Simulation summary

monoclinic Cl<sub>6</sub>Cu<sub>2</sub>K<sub>2</sub>Mg (C2/m) | r2SCAN+rVV10 | E(VB) − E(VB−1): 0.04 eV
HgGeSe (P3m1) | r2SCAN+rVV10 | E(VB) − E(VB−1): 1.49 eV
tetragonal NaO<sub>2</sub>Rb<sub>5</sub>Se (P4/mmm) | r2SCAN+rVV10 | E(VB) − E(VB−1): 0.00 eV
monoclinic AlAs<sub>2</sub>LiO<sub>7</sub> (C2) | DFT-r2SCAN | E(VB) − E(VB−1): 0.19 eV
trigonal NaRhTe<sub>2</sub> (P-3m1) | r2SCAN+rVV10 | E(VB) − E(VB−1): 0.11 eV
cubic AgCl<sub>6</sub>Cs<sub>2</sub>Sc (Fm-3m) | r2SCAN+rVV10 | E(VB) − E(VB−1): 0.00 eV
monoclinic Ba<sub>2</sub>Sb<sub>2</sub>Sr (P2<sub>1</sub>/c) | r2SCAN+rVV10 | E(VB) − E(VB−1): 0.00 eV
Na4CoIr3S8 (R-3m) | DFT-r2SCAN | E(VB) − E(VB−1): 0.16 eV
cubic CsF<sub>3</sub>Tl (Fm-3m) | DFT-r2SCAN | E(VB) − E(VB−1): 1.93 eV
triclinic Ba<sub>4</sub>HfN<sub>4</sub> (P-1) | DFT-r2SCAN | E(VB) − E(VB−1): 0.21 eV
beta-boron suboxide | DFT-r2SCAN | E(VB) − E(VB−1): 0.00 eV
monoclinic Cl<sub>2</sub>O<sub>7</sub>Pr<sub>2</sub>Ta<sub>2</sub> (C2/m) | DFT-r2SCAN | E(VB) − E(VB−1): 0.13 eV
triclinic C<sub>26</sub>H<sub>40</sub>O<sub>2</sub> (P-1) | r2SCAN+rVV10 | E(VB) − E(VB−1): 1.03 eV
trigonal C<sub>2</sub>K<sub>2</sub>Pt (P-3m1) | DFT-r2SCAN | E(VB) − E(VB−1): 0.00 eV
Rb2PdCl2F4 (I4/mmm) | DFT-r2SCAN | E(VB) − E(VB−1): 0.00 eV
monoclinic C<sub>12</sub>H<sub>10</sub>N<sub>2</sub>PtS<sub>2</sub> (C2/c) | r2SCAN+rVV10 | E(VB) − E(VB−1): 0.13 eV